{"formula": "muriate of potash", "case": "slab cut parallel to the (110) plane, about 9 Å thick, with Cs for the outermost K", "xc": "PBEsol+D3(BJ)", "electron affinity [eV]": 0.86}